gas-phase dissociative ionization e⁻ + Si(NMe2)3(OH) → Si(NMe2)2(OH) + NMe2⁺ (rearranged) + 2 e⁻
functional: B2GP-PLYP-D3(BJ)//ωB97X-D3(BJ)
remark: not checked against measurements
thermochemical threshold E_th(0 K): 9.98 eV

Al2O3 on 4H-SiC(0001), C atom (bonded to 4 Si at 1.86 to 1.91 Å; 2.2 Å from the defect's centre; 3.9 Å into the 4H-SiC from the interface at the Si face (0001) of 4H-SiC) at interstitial H (charge -1; 5.2 Å into the 4H-SiC from the interface at the Si face (0001) of 4H-SiC) in a stack
functional: PBEsol ΔSCF on HSE06 geometries
remark: atoms' shifts narrowly missed their lab check; one small model of the interface
XPS binding-energy shift of C 1s from the same atom's defect-free value: -0.58 eV
C 1s initial-state shift referenced to the same atom without the defect: -0.57 eV
ΔE_B^final(C 1s), screening term only, vs. the same atom without the defect: -0.01 eV

sapphire (alumina), Ga-C pair (Ga_{Al}–C_{Al}), charge +2, C1 symmetry, local vibrational mode: the 2nd highest of 3
functional: HSE06 at r2SCAN's lattice
remark: its lab check passed, but had no case like this
harmonic frequency: 1425 cm⁻¹

in-plane diffusion of Si in the Σ3 (112)/[11̄0] symmetric tilt GB of BCC Mo
functional: DFT (PBEsol)
remark: the same calculation in r2SCAN missed its lab check
segregation energy from the energetically most favorable site in bulk molybdenum (negative if exothermic): -0.15 eV

[Cu(NH₃)₅(H₂O)]³⁺ complex in water, S = 1 state in an octahedral environment
functional: B3LYP-D4/C-PCM with 12 explicit outer waters
average Cu–NH3 bond length: 2.064 angstrom
average copper–water bond length: 2.075 angstrom
number of hydrogen bonds donated to outer-sphere water molecules: 11
H-bond count with outer waters (solute as acceptor): 0.00

reaction Ru(hfac)2(CO)2* → Ru(hfac)2(CO)* + CO* on Ru(0001) precovered with 15.7 Zn per nm², 1.59 nm² cell, hfac: hexafluoroacetylacetonate
functional: r2SCAN+rVV10//rev-vdW-DF2
remark: the same calculation in rev-vdW-DF2 missed its lab check on clean surfaces' barriers; it binds differently on the clean surface
transition-state destabilisation relative to the clean surface, both energies referenced to the gas (positive = less stable): 4.97 eV

α-cristobalite SiO₂(101) with 4.9 single Si-OH groups per nm², reaction O-H* + O-WF5* → (O)2WF4* + HF (later ligand exchange; following O-H* + WF6 → O-WF5* + HF; the grafted W is bonded to one O of the surface), 1.63 nm² surface cell
functional: r2SCAN+rVV10
Bader charge of the reacting O atom at the transition state: -1.42 e
Bader charge of the reacting H atom at the transition state: 0.74 e
Bader charge of the reacting W atom at the transition state: 3.40 e
Bader charge of the reacting F atom at the transition state: -0.74 e

reaction Ru(C6H6)(chd)* → Ru(chd)* + C6H6* on Al-terminated RuAl(100) precovered with 22.3 Ru per nm², 1.61 nm² cell, chd: 1,3-cyclohexadiene
functional: r2SCAN+rVV10//rev-vdW-DF2
remark: the same calculation in rev-vdW-DF2 missed its lab check on clean surfaces' barriers; the surface itself rearranges; may include the slab's own magnetism; an adsorbate's ring lies on the surface, and has nearly left its metal; it may split as it lands; the saddle has no imaginary mode on a rigid slab; the program warned about an electronic state; the search may have missed a lower arrangement of the layer; an earlier saddle may be higher
activation energy from the adsorbed reactant: 0.25 eV

wurtzite AlN in P63mc, Zr on Al's site next to a vacancy of Al, charge -1, spin 1/2, about C1 symmetry, nucleus: Zr with 5 N at 1.93 to 2.52 Å, part of the defect, 4.27 Å from the atom with the most spin
functional: DD-PBE0 on HSE06 geometries
net spin within the atom's Voronoi cell: 0.001 electrons

Ge(110), with one H on each top Ge atom, etch step (*Ge)(*GeH)GeF2 + HCl(g) → (*GeH)GeClF2 + *GeH (HCl breaking the Ge-Ge back bond; once the site has reacted with 1 HF), 1.36 nm² cell
functional: r2SCAN+rVV10
remark: not checked against measurements
adsorption energy ΔE_ads of the unreacted species (more negative = more strongly bound): -0.29 eV
energy change on forming the product from the separated reactants: -0.66 eV

the reaction SiHCl3* → SiHCl2* + Cl* on Ni-terminated δ-Ni2Si(100) (axes b < a < c) precovered with 2.9 PF3 per nm², 1.05 nm² cell
functional: rev-vdW-DF2
remark: this method missed its lab check on clean surfaces' barriers; the layer rearranges into a higher form than its reference, and a lower one may exist; an adsorbed state may be short-lived; it may split as it lands
activation energy from the adsorbed reactant: 0.45 eV

polar orthorhombic (Pca21) ZrO2 with uncompensated vacancies on 3.12% of the O sites, (111) film at +2% biaxial strain, Zr32O62 cell, uniform polarization reversal with oxygen crossing the cation planes, through Pbcm
functional: r2SCAN+rVV10
volume per cation at the transition state: 33.82 Å³
theoretical E_g (at the transition state): 1.90 eV